First-principles data

transition state of the gas-phase ligand exchange Ti(CH3)2Cp2 + AlH3 → TiH(CH3)2Cp + AlH2Cp, singlet path, step 2 of 2
functional: ωB97X-D3(BJ)
abs(ν_imag): 169 cm-1
d(Ti–Al) of the additional bond between the reactants: 2.93 Å
Ti–Al Mayer BO (additional inter-reactant bond): 0.31
net Hirshfeld charge on the first reactant moiety: 0.11 e